Computed values

| crystal | symmetry | case | functional | remark | result |
|---|---|---|---|---|---|
| (0001) face of beta-Si3N4 carrying 6.0 NH2 and 6.0 NH groups per square nanometer | - | etch step (*N)2GeF2 + H2O(g) → (*N)GeF2(OH) + *NH (H2O breaking the Ge-N back bond; once the site has reacted with 1 HF; Ge in place of the reacting Si atom; the site also has a dative bond to *NH2), cell area 1.50 nm² | rev-vdW-DF2//r2SCAN+rVV10 | r2SCAN+rVV10 missed its lab check on barriers; a higher saddle may lie on the way | ΔE‡ relative to the adsorbed reactants 1.16 eV; TS energy relative to isolated reactants 0.56 eV; Ea,rev 0.86 eV |
| diamond cubic Si | Fd-3m | Zn on Si's site, charge -1, spin 1/2, about Cs symmetry, nucleus: Si with 4 Si at 2.36 to 2.37 Å, 3.81 Å from the atom with the most spin, mean of 2 alike | r2SCAN on HSE06 geometries | - | atomic spin population (Voronoi partitioning) 0.033 electrons |
| bare Ru(0001) | - | C atom (in C4CrO4; bonded to O and Cr, and to Ru of the surface) of reacted Cr(CO)6 (split into C4CrO4 (on Ru) and 2 × CO (on Ru)), coverage 0.99 per nm² | r2SCAN on r2SCAN+rVV10 geometries | other products may be lower | Bader charge on C in the ground state 0.57 e; Bader atomic charge q(C) in the core-hole final state, hole charge counted -0.10 e; Bader electron gain ΔN of the adsorbate in response to core ionization (overestimates the transferred charge) 1.04 |
| clean (11-20)-oriented InN surface | - | reaction GaCH3(g) → GaCH3* (adsorption of a growth species), 1.40 nm² supercell | RPBE//r2SCAN+rVV10 | not checked against measurements | adsorption energy E_ads (negative if bound) -1.62 eV |
| gas-phase MnBr(CO)4⁺ production via e⁻ + MnBr(CO)5 → MnBr(CO)4⁺ + CO + 2e⁻ | - | - | r2SCAN-D4//ωB97X-D3(BJ) | not checked against measurements | minimum energy thermochemically required for the reaction at 0 K 10.52 eV |
| bare TiN(100) slab | - | reaction [C2H5O]* + MoF6 → F* + [C2H5O]MoF5 at a full inhibitor layer of ethanol (bound by EtOH → C2H5O* + ½ H2; 6.7 per nm²), surface cell area 1.78 nm² | r2SCAN+rVV10 | not checked against measurements; from a constrained structure, not a true saddle | ETS relative to the separated reactants -0.65 eV |
| Na2CdPb | F-43m | r2SCAN structure | r2SCAN + Boltzmann transport with a constant mean free path | this method missed its lab check; the bands' parts of the mean Hall coefficient nearly cancel, so unequal scattering could change even its sign | apparent carrier concentration from the magnitude of the mean Hall coefficient at 295 K 0.334 ×10²² cm⁻³; μH/λ at 295 K (mean free path λ in nm) 2.88 cm2/V·s |
| monoclinic HfO2 | P21/c | interstitial Ru, charge +2, spin 1, about Ci symmetry, nucleus: Ru with 4 O at 2.00 Å and 2 Hf at 2.56 to 2.57 Å, part of the defect and with the most spin | r2SCAN on HSE06 geometries | not checked against measurements; the ground state is unsure | ¹⁰¹Ru nuclear quadrupole coupling constant e²qQ/h 182 MHz |
| zinc-blende gallium arsenide | - | Ti_{Ga}, BTE-RTA, T = 300 K, q = +1, n_def = 1e20 cm⁻³, carrier-phonon scattering not included | r2SCAN + T-matrix and Boltzmann transport | this method missed its lab check on dopants that give free carriers; the defect's scattering is probably a little low | frequency below which phonons contribute 50% of κL 1.6 THz; phonon MFP Λ at κ_cum/κL = 50% 140 nm |
| Si–N bond cleavage by HF together with H3O⁺ in the silicon nitride cluster model SiF3-NH2 in aqueous solution | - | 3 additional explicit water molecules, 1 M preassociated etchant, associative pathway | ωB97M-V/SMD//B3LYP-D4 | this method missed its lab check | electronic energy ΔE of the product complex referenced to the free reactants -188.7 kJ mol⁻¹ |
| clean Si0.75Ge0.25(001)-2×1 | - | band of the wag of SiH2 bonded to Si (mixed with the wag of H bonded to two Si; one mode per cell) at the reacting site after the step Si2H6(g) → Si2H5* + H* (at the two atoms of one dimer (bare Si and bare Si)), 2.4 nm² surface cell | DFT (PBEsol) | not checked against measurements; the product may have lower forms; rough, from few k-points | in-plane infrared intensity Ix + Iy per cell 240 km/mol |
| regular O atom near the a-Al2O3/a-InGaZn4O7 interface | - | 3.8 Å into the amorphous InGaZn4O7 from interface 2, total charge +1, reaction: among the atoms of O-H, a step that breaks Zn-O, Zn-O and O-H and forms Zn-O and O-H | r2SCAN + harmonic transition-state theory | one path at one site in one model; a more direct path may be much lower; only H's modes are counted; no tunnelling; not checked against measurements | KIE (kH/kD) of the forward reaction at 125 °C 3.4; KIE (kH/kD) of the forward reaction at 400 °C 2.1; kinetic isotope effect on the reverse rate constant, kH/kD, at 125 °C 3.6; kinetic isotope effect on the reverse rate constant, kH/kD, at 400 °C 2.2 |
| rutile TiO2 with 3 Ga substituting for Ti and 1 Ga interstitial per 12 formula units | - | lowest-energy configuration found, zero stress, space group P1 | HSE06 on r2SCAN+rVV10 geometries | not checked against measurements; the rutile cell can't hold a distortion that may lower it | computed band gap Eg 3.8 eV |
| free pair of neutral fluorine and zinc atoms | - | lowest state found, head-on (180° c.m. scattering), c.m. energies | scalar-relativistic PBE0 | not checked against measurements | r_min(E = 1 eV) 1.369 Å; r_min(E = 3 eV) 1.311 Å; r_min(E = 10 eV) 1.190 Å; r_min(E = 30 eV) 1.027 Å; r_min(E = 100 eV) 0.806 Å; r_min(E = 300 eV) 0.592 Å |
| the reaction Co(iPr-amd)* → Co* + iPr-amd* on Si-terminated CoSi2(111) | - | iPr-amd: N,N'-diisopropylacetamidinate | harmonic transition-state theory on r2SCAN+rVV10//rev-vdW-DF2 | the same calculation in rev-vdW-DF2 missed its lab check on barriers; the saddle has no imaginary mode on a rigid slab | lg(k_fwd/s⁻¹) at 200 °C 4.8; lg(k_fwd/s⁻¹) at 300 °C 6.1; lg(k_fwd/s⁻¹) at 400 °C 7.0; lg(k_rev/s⁻¹) at 300 °C, site-normalised, unit coverages 5.7 |
| tungsten disilicide (WSi2) | I4/mmm, No. 139 | antisite mixing between the sublattices, long-range order parameter S = 0.50, with 1 fully ordered and 0 fully disordered, static lattice, directionally averaged | PBEsol + Kubo-Greenwood | not checked against measurements; the host has few or slow carriers, so it may be off severalfold; spin-orbit coupling, which is left out, would probably raise it; the lattice partly rebuilt itself on relaxing; a cell changed shape, which a film might not allow | residual resistivity ρ0 241 uOhm cm |
| amorphous In-Zn-O with In:Zn = 1:5 | - | O atom (neighbours Zn at 1.88 Å (which has 3 O), Zn at 1.95 Å (4 O), Zn at 1.97 Å (4 O); 2.62 Å from the defect) at interstitial H (charge 0; as H on metal; nearest metals Zn at 1.7 Å, Zn at 1.7 Å, Zn at 2.4 Å, Zn at 2.5 Å and Zn at 2.9 Å) | HSE06 on r2SCAN geometries | a learned potential made the glass; the structure isn't a minimum in HSE06; this form is never the stable one in HSE06 | ¹⁷O a_iso -12.0 MHz; principal ¹⁷O HFCC (smallest in magnitude) 2.8 MHz; principal ¹⁷O hyperfine coupling constant of intermediate magnitude 3.2 MHz; principal ¹⁷O hyperfine coupling constant of largest magnitude -41.9 MHz |
| C transport along the Σ11 (113)/[1-10] symmetric tilt grain boundary in face-centred cubic Rh | - | - | RPBE | the same calculation in r2SCAN missed its lab check | Q ∥ [1-10] (incl. any defect formation) 1.11 eV; Q ∥ [33-2] (incl. any defect formation) 1.23 eV; change in diffusion activation energy from bulk to boundary (direction of lowest activation energy) -0.43 eV; activation energy of the triple product sδD_gb minus that of bulk diffusion (easiest direction) -0.66 eV |
| wurtzite AlN with Sc on 33.3% of the cation sites | - | (0001) film at 0% biaxial strain, one quasi-random Al32Sc16N48 cell, lowest unconstrained path found for polarization reversal in 48 formula units | DFT (PBEsol) | not checked against measurements | barrier height for polarization switching 59.9 meV per formula unit |
| polar orthorhombic (Pca21) HfO2 with Zr on 50% of the cation sites | - | stress-free, one quasi-random Hf16Zr16O64 cell, single domain, axis 1 the long one and 3 along the polarization as counted from fluorite | DFT-LDA | not checked against measurements | piezoelectric charge constant d33 -3.0 pm/V; piezoelectric charge constant d31 -1.1 pm/V; piezoelectric charge constant d32 -2.3 pm/V; piezoelectric charge constant d15 -1.8 pm/V; piezoelectric charge constant d24 8.1 pm/V; effective piezoelectric coefficient d33,f of a clamped film along c -4.16 pm/V |
| amorphous multicomponent oxide with In, Ga and Zn cations in a mole ratio of 3:1:1 | - | In atom (bonded to 6 O; 3.91 Å from the defect) at interstitial H (charge -1; as H on metal; nearest metals In at 1.8 Å, Zn at 1.9 Å, Ga at 2.7 Å, In at 2.9 Å and In at 3.3 Å) | r2SCAN meta-GGA | not checked against measurements; a learned potential made the glass; usually not the lowest form at this charge; without the cell's charged background, about 0.2 eV higher per unit of positive charge; with the core hole its sign may differ | initial-state indium 1s core-electron binding energy minus its mean value in the film without defects -0.21 eV; change in the atom's initial-state In 1s binding energy on introducing the defect 0.06 eV |
| amorphous In2O3 (a-In2O3) | - | O atom (bonded to 4 In; 2.54 Å from the defect) at interstitial H (charge -1; as H on metal; nearest metals In at 1.9 Å, In at 1.9 Å, In at 2.7 Å, In at 2.7 Å and In at 3.4 Å) | r2SCAN meta-GGA | such values missed their lab check; a learned potential made the glass; usually not the lowest form at this charge; includes a lasting rearrangement of the glass | C_Q (e²qQ/h) of ¹⁷O -2.30 MHz; EFG asymmetry parameter η 0.41 |
| a-In-Ga-O (In:Ga = 1:5) containing an H_i defect | - | sample average, EF set to the CBM, μ = ½E(H2) | r2SCAN meta-GGA | a learned potential made the glass; not checked against measurements | minimum formation energy among the sites for charge +1 -0.81 eV; most-stable-site formation energy (charge -1, only hydridic H counted at -1) 0.60 eV |
| O at the Σ9 (221)[1-10] symmetric tilt grain boundary in fcc Ir | - | one solute atom per 0.89 nm² | r2SCAN meta-GGA | not checked against measurements | surface binding energy of the solute relative to a substitutional site in bulk Ir, negative for binding, for the site inherited from the cleaved boundary -3.57 eV |